First-principles data

| formula | theory | shortest Ni–Al bond length between adsorbate and surface [Å] | shortest C–Al bond length between adsorbate and surface [Å] | shortest N–Al bond length between adsorbate and surface [Å] | internal Ni-C bond length of the adsorbate [Å] | longest intra-adsorbate C-C bond length [Å] | internal Ni-N bond length of the adsorbate [Å] |
|---|---|---|---|---|---|---|---|
| NiCpN adsorbed on Al-terminated NiAl(100) | rev-vdW-DF2 | 2.24 | 2.04 | 1.88 | 2.07 | 1.57 | 1.85 |